formula	symmetry	method	calculated VBM–CBM gap [eV]
WCu3	Pm-3m	N12	0.00